Calculated properties

At the r2SCAN+SOC level, rhombohedral In7N2P2Sb3 (No. 160) shows an electronic DOS in a window of about ±0.4 eV centered on the Fermi energy of 0.114 states/eV per atom.